First-principles data

| compound | space group | case | theory | remark | result |
|---|---|---|---|---|---|
| Ti2NbGe2 | P4/mbm, tetragonal | neutral Nb vacancy defect, calculated in a cell of 40 atoms | DFT (PBEsol) | - | D(E) averaged from about 0.4 eV below to about 0.4 eV above EF 0.603 states/eV per atom |
| V2NAs | P63/mmc | - | r2SCAN+rVV10 | doubtful: it includes the strain energy of another functional's geometry | formation energy from the elements -0.89 eV/atom |
| MoW2O8 | Amm2 | N substituting for O (site 2 of 6), 12.5% N | AM05 | - | D(E) averaged from about 0.4 eV below to about 0.4 eV above EF 0.128 states/eV per atom |
| Sc2PBi(11-20) | R3m, rhombohedral | 7.4 Å thick film | DFT-LDA | - | workfunction 4.17 eV |